| compound | space group | system | theory | remark | ³⁵Cl isotropic hyperfine coupling constant [MHz] | anisotropic ³⁵Cl hyperfine parameter b (A∥ = a + 2b) [MHz] |
|---|---|---|---|---|---|---|
| 4H-SiC | - | complex of a phosphorus atom occupying a carbon lattice site and a chlorine atom occupying a carbon lattice site, 4H polytype, charge -1, spin 1/2, on the hexagonal site of C and the quasi-cubic site of C, about C1 symmetry, nucleus: Cl with 2 Si at 2.13 to 2.38 Å, part of the defect, 2.38 Å from the atom with the most spin | PBEsol on HSE06 geometries | probably depends on the cell's size; the isotropic part lacks core polarization; in a test radical the isotropic part was over 25% off the all-electron value | 26.0 | 2.38 |
| monoclinic ZrO2 | P21/c | Cl on O's site next to Ge on Zr's site, charge 0, spin 1/2, on the O site with 3 Zr at a mean 2.09 Å, about C1 symmetry, nucleus: Cl with 1 Ge at 2.43 Å, 2 Zr at 2.44 to 2.53 Å and 2 O at 2.71 to 2.72 Å, part of the defect, 2.43 Å from the atom with the most spin | r2SCAN on HSE06 geometries | this charge is never the stable one; the isotropic part lacks core polarization; in a test radical the isotropic part was over 25% off the all-electron value | 95.2 | 13.0 |
| alpha-Al₂O₃ | - | complex of a germanium atom occupying an aluminum lattice site and a chlorine atom occupying an oxygen lattice site, charge -1, spin 1/2, about C1 symmetry, nucleus: Cl with 3 Al at 2.12 to 2.22 Å and 1 Ge at 2.65 Å, part of the defect, 2.65 Å from the atom with the most spin | r2SCAN on HSE06 geometries | the isotropic part lacks core polarization; in a test radical the isotropic part was over 25% off the all-electron value | 38.0 | 4.52 |
| beta-Ga₂O₃ | - | complex of an iron atom occupying a gallium lattice site and a chlorine atom occupying an oxygen lattice site, charge +1, spin 5/2, on the O site with 3 Ga at a mean 1.91 Å and the Ga site with 6 O at a mean 2.00 Å, about C1 symmetry, nucleus: Cl with 2 Ga at 2.27 to 2.40 Å and 1 Fe at 2.40 Å, part of the defect, 2.4 Å from the atom with the most spin | DD-PBE0 on HSE06 geometries | the isotropic part lacks core polarization | 7.37 | 2.47 |